| formula | symmetry | case | functional | remark | ΔEf relative to the most stable Sn site (Ni-rich limit set by E_f = 0 for a native defect) [eV] | ΔEf relative to the most stable Sn site (Al-rich limit set by E_f = 0 for a native defect) [eV] | formation energy relative to the most stable Sn site, at the midpoint of the chemical potential range [eV] |
|---|---|---|---|---|---|---|---|
| NiAl | Pm-3m | Sn on Ni's site | PBEsol | not checked against measurements; may not be converged with the cell's size | 3.04 | 1.05 | 2.05 |